Compound & Symmetry & Method & Remark & Result \\
\hline
B2 AlCo & - & MEAM (force field) & doubtful: the cell and its end members may not have kept one structure & enthalpy of mixing ΔH$_{mix}$ with respect to pure Fm$\bar{3}$m aluminum and Fm$\bar{3}$m cobalt -567.2 meV/atom \\
cubic AlCo$_3$ & Pm$\bar{3}$m & DFT-PBEsol & doubtful & enthalpy of mixing ΔH$_{mix}$ with respect to pure Fm$\bar{3}$m aluminum and Fm$\bar{3}$m cobalt -170.5 meV/atom \\
cubic Al$_3$Co & Pm$\bar{3}$m & DFT-PBEsol & - & enthalpy of mixing ΔH$_{mix}$ with respect to pure Fm$\bar{3}$m aluminum and Fm$\bar{3}$m cobalt -222.8 meV/atom; Poisson's ratio (Hill) 0.285; aggregate compressional wave velocity V$_P$ 7.188 km/s; transverse acoustic velocity v$_T$ in polycrystalline form 3.942 km/s; Debye temperature (elastic) 552.1 K \\